Simulation summary

Crystal; System; Functional; Remark; Al 2p3/2 BE shift from the substrate signal [eV]; Initial-state part of BE(Al 2p3/2) − BE(substrate Al 2p3/2) [eV]; Final-state (screening) contribution to the Al 2p3/2 binding energy shift from the substrate line [eV]
bare (110) face of RuAl; "surface Al atom (bonded to 6 Ru and 2 Al, and to F of the adsorbate; 0.2 Å above the adsorbate-free surface's top heavy atom; one of 2 alike) beside intact adsorbed SiF4, coverage 1.00 × 10¹⁴ cm⁻²"; r2SCAN ΔSCF on r2SCAN+rVV10 geometries; "its lab check passed, but had no case like this; partly dissociated, with a bond stretched by over 18%; at best metastable, as a reacted form is lower"; 0.76; 0.81; -0.05